Computed values

tetragonal V₂TaMn₃ (P4/mmm) by MACE-MPA-0 (machine-learned potential) → volume per atom 13 A^3/atom
trigonal AlIn₂N₂P (P3m1), applied [112̄0]–[11̄00] shear of +3.38% by DFT (r2SCAN) → mean nearest-neighbour (NN) spacing 2.094 Å, shortest bond length from Al to its first coordination sphere 1.860 Å, longest Al–X distance (X = first-shell neighbor) 2.167 Å
rhombohedral PtAgSn₆ (R3̄) by DFT-PBEsol → volume per atom 25 A^3/atom
monoclinic Nb₂S₂SeTe (Pm), constrained to the Ti₂S₂SeTe lattice by hybrid DFT (HSE06) → density of electronic states g(E) within roughly 0.2 eV on either side of the Fermi level 0.512 states/eV per atom
orthorhombic TiCuGa₂ (Cmcm) by DFT (r2SCAN) → formation energy -0.3 eV atom⁻¹
tetragonal Fe₄Ir (I4/m) by DFT-PBEsol → lattice parameter along the a axis 6.446 Å, lattice parameter c 2.835 Å, ρ 11.72 g cm⁻³, mean nearest-neighbour (NN) spacing 2.459 Å, shortest bond length from Ir to its first coordination sphere 2.537 Å, longest Ir–X distance (X = first-shell neighbor) 2.835 Å
β-Ge3N4 (P63/m), +1.2% shear strain between [1-100] and [11-20] by DFT-PBEsol → total energy per atom referenced to zero strain 0.379 meV atom⁻¹, shear stress component 0.817 GPa
rhombohedral Sr₂BiI (R3̄m) by DFT (r2SCAN) → stiffness matrix element C13 13.84 GPa, stiffness matrix element C33 31.26 GPa, stiffness matrix element C44 13.52 GPa, Poisson's ratio (Hill) 0.249, longitudinal acoustic velocity (polycrystalline average) 2.820 km s⁻¹, shear sound speed (polycrystalline) 1.631 km s⁻¹